Calculated properties

| formula | case | theory | remark | result |
|---|---|---|---|---|
| OH-terminated disordered RuO₂ layer on Ru(0001) at 3.8 OH/nm², modelling native ruthenium oxide | reaction O-H* + Ru(tmm)(CO)3 → O-Ru(CO)3(tmm·H)* (Ru(tmm)(CO)3 = tricarbonyl(trimethylenemethane)ruthenium) at a full inhibitor layer of pyridine (bound by pyridine → pyridine*; 1.9 per nm²), less one molecule per cell,, 1.57 nm² cell | rev-vdW-DF2//r2SCAN+rVV10 | not checked against measurements; its electronic state is in doubt; one patch of a glass that a learned potential made; other bonds change too | reaction energy from the separated reactants to the adsorbed products -1.01 eV |
| pristine Cu(111) | HfCl4 adsorbed on a full inhibitor layer of phenol (bound by phenol → C6H5O* + ½ H2; 4.7 per nm²), 1.48 nm² cell | r2SCAN+rVV10 | - | minimum Cl(molecule)–H(inhibitor) distance 2.99 Å; precursor Hf height relative to the top of the undisturbed layer (highest heavy atom) 3.4 Å; sum of the Bader net atomic charges over the adsorbed molecule 0.01 e |
| methylated a-SiO₂ (SiOCH model) with 2.8 Si-CH₃ and 1.4 OH per nm² | reaction O-H* + Si(NCO)4 → O-Si(NCO)3* + HNCO at a full inhibitor layer of (dimethylamino)trimethylsilane (bound by SiMe3(NMe2) + H* → SiC3H9* + C2H7N; 0.7 per nm²), 1.45 nm² cell, gas at 10 Pa | transition-state theory on HSE06-D3(BJ)//r2SCAN+rVV10 | not checked against measurements; one patch of a glass that a learned potential made; the slab may have a lower form; with estimated vibrations | base-10 logarithm of the per-site net rate in s⁻¹ at 150 °C, assuming no competing reactions -15.2; base-10 logarithm of the per-site net rate in s⁻¹ at 250 °C, assuming no competing reactions -12.8; base-10 logarithm of the per-site net rate in s⁻¹ at 350 °C, assuming no competing reactions -11.2 |
| (2×1)-O/W(110) with 1/2 ML of O at 3-fold sites | reaction [C4H9S]* + MoCl5 → Cl* + [C4H9S]MoCl4* at a full inhibitor layer of butanethiol (bound by BuSH → C4H9S* + ½ H2; 5.3 per nm²), less one molecule per cell,, 1.70 nm² cell, gas at 10 Pa | transition-state theory on r2SCAN+rVV10 | not checked against measurements; each molecule is taken to wait as the bound ion; from a constrained structure, not a true saddle; the adsorbed precursor is ionized, so this holds only at about one per cell; the reference layer relaxed to a lower form; the top may be a constrained point on the way into the layer; with estimated vibrations | Arrhenius activation energy for reaction from the adsorbed state (400 °C) 0.40 eV; lg(A/s⁻¹) for the forward reaction of the adsorbed reactant, T = 400 °C 12.4; log10 k_fwd (k_fwd in s⁻¹, adsorbed reactant) at 400 °C 9.4; log₁₀ of the forward reaction rate per surface site (s⁻¹) at 400 °C, back reaction ignored 4.1 |
| pristine Co(0001) | reaction Hf(NMe2)4 → Hf(NMe2)3* + NMe2* (Hf(NMe2)4 = tetrakis(dimethylamido)hafnium) at a full inhibitor layer of butanal (bound by butanal → C4H7O* + ½ H2; 6.1 per nm²), less one molecule per cell,, 1.47 nm² cell | r2SCAN+rVV10 | not checked against measurements; a structure isn't fully relaxed; from a constrained structure, not a true saddle; the reference layer relaxed to a lower form | transition-state energy relative to the separated reactants 3.53 eV; activation barrier from the adsorbed state 4.09 eV |
| bare Ru(0001) | tricarbonyl(trimethylenemethane)ruthenium adsorbed on a full inhibitor layer of 1-hexene (bound by BuCHCH2 → C6H11* + ½ H2; 4.4 per nm²), 1.57 nm² cell, gas at 10 Pa | transition-state theory on optB88-vdW//r2SCAN+rVV10 | not checked against measurements; with estimated vibrations | log10 θeq of the intact molecule at 250 °C, neglecting reactions -7.4 |
| amorphous HfO2 with 6.7 OH per nm² | trimethylgallium adsorbed on a full inhibitor layer of (dimethylamino)trimethylsilane (bound by SiMe3(NMe2) + H* → SiC3H9* + C2H7N; 2.5 per nm²), less one molecule per cell,, 1.19 nm² cell, gas at 10 Pa | transition-state theory on optB88-vdW//r2SCAN+rVV10 | not checked against measurements; one patch of a glass that a learned potential made; with estimated vibrations | log10 θeq of the intact molecule at 250 °C, neglecting reactions -4.7 |
| amorphous TiO₂ with 4.1 OH per 100 Å² of surface | reaction O-H* + TiCl4 → O-TiCl3* + HCl at a full inhibitor layer of acetylacetone (enol) (bound by Hacac + OH* → C5H7O2* + H2O; 2.0 per nm²), less one molecule per cell,, 1.46 nm² cell, gas at 10 Pa | transition-state theory on ωB97M-V//r2SCAN+rVV10 | not checked against measurements; one patch of a glass that a learned potential made; with estimated vibrations | Arrhenius activation energy for reaction from the adsorbed state (250 °C) 0.68 eV; log10 k_fwd (k_fwd in s⁻¹, adsorbed reactant) at 250 °C 6.5; log10 of the rate constant of the reverse reaction in s⁻¹ at 250 °C 7.7; lg of the reactive collision probability at the surface at 250 °C -1.1 |
| native Mo oxide modelled as amorphous MoO₃ at an OH density of 4.1 nm⁻², after the reaction O-H* + MoO₂Br₂ → O-MoO₂Br* + HBr | H2 adsorbed, 1.46 nm² cell | transition-state theory on r2SCAN+rVV10 | not checked against measurements; one patch of a glass that a learned potential made; the precursor's own reaction is doubtful | log10(ν_des / s⁻¹) for desorption of the intact molecule at 250 °C 12.1; decadic logarithm of the molecular desorption rate constant in s⁻¹ at 150 °C 12.3; decadic logarithm of the molecular desorption rate constant in s⁻¹ at 250 °C 12.3; decadic logarithm of the molecular desorption rate constant in s⁻¹ at 350 °C 12.3; decadic logarithm of the molecular desorption rate constant in s⁻¹ at 450 °C 12.2 |
| bare TiN(100) | reaction [C3H7O]* + MoO2Cl2 → Cl* + [C3H7O]MoO2Cl at a full inhibitor layer of isopropanol (bound by iPrOH → C3H7O* + ½ H2; 5.0 per nm²), 1.78 nm² cell, gas at 10 Pa | transition-state theory on optB88-vdW//r2SCAN+rVV10 | not checked against measurements; from a constrained structure, not a true saddle; in the adsorbed product the ligand only bridges to the surface; the products lie above the transition state; the top may be a constrained point on the way into the layer; with estimated vibrations | log10 of the rate constant of the reverse reaction in s⁻¹ at 400 °C 11.8 |
| OH-functionalized 4H-SiC(0001) with one group on each top-layer Si atom | reaction O-H* + Hf(MeCp)2Me(OMe) → O-Hf(MeCp)2Me* + MeOH (Hf(MeCp)2Me(OMe) = methoxo(methyl)bis(methylcyclopentadienyl)hafnium), 0.98 nm² cell, gas at 10 Pa | transition-state theory on ωB97M-V//r2SCAN+rVV10 | r2SCAN+rVV10 missed its lab check on sticking probabilities; on the hexagonally stacked one of this polytype's two terraces; with estimated vibrations | base-10 logarithm of the per-site net rate in s⁻¹ at 150 °C, assuming no competing reactions -13.2; base-10 logarithm of the per-site net rate in s⁻¹ at 250 °C, assuming no competing reactions -11.6; base-10 logarithm of the per-site net rate in s⁻¹ at 350 °C, assuming no competing reactions -10.4; base-10 logarithm of the per-site net rate in s⁻¹ at 450 °C, assuming no competing reactions -9.6 |
| dimerized (100) face of Si₀.₅Ge₀.₅ (2×1 reconstruction, every dimer atom singly H-terminated) | reaction Ge-H* + MoOCl4 → Ge-Cl* + MoHOCl3, 1.22 nm² cell | HSE06-D3(BJ)//r2SCAN+rVV10 | not checked against measurements; one random arrangement of the alloy | reaction energy from the separated reactants to the adsorbed products -0.83 eV; ΔE, separated reactants → separated products -0.27 eV; E_des of the gaseous product 0.57 eV |